DFT results

At the DD-PBE0 + transition-state theory with r2SCAN prefactors level, O vacancy in low-density a-InGaZnO4 (density 5.24 g/cm³) (model 8 (168 atoms/cell)) (remark: a learned potential made the glass; not checked against measurements) shows an activation energy of the defect's diffusivity (charge +2, 100 to 400 °C) of 1.72 eV and a log10 of the diffusivity's Arrhenius prefactor in cm²/s (charge +2, 100 to 400 °C) of -1.1.
According to HSE06 + transition-state theory with r2SCAN prefactors, interstitial H in amorphous In-Zn oxide (In:Zn = 1:3) (153-atom sample no. 2) (remark: a learned potential made the glass; the activation energy is too high, to judge by measurements) has an activation energy of the defect's diffusivity (charge +1, 100 to 400 °C) of 1.52 eV and a log10 of the diffusivity's Arrhenius prefactor in cm²/s (charge +1, 100 to 400 °C) of -0.4.
At the DD-PBE0 + transition-state theory with r2SCAN prefactors level, H interstitial in 1:3:2 (In:Ga:Zn) amorphous In-Ga-Zn oxide (model 4 (168 atoms/cell)) (remark: a learned potential made the glass; the activation energy is too high, to judge by measurements) shows an activation energy of the defect's diffusivity (charge +1, 100 to 400 °C) of 1.26 eV and a log10 of the diffusivity's Arrhenius prefactor in cm²/s (charge +1, 100 to 400 °C) of -1.4.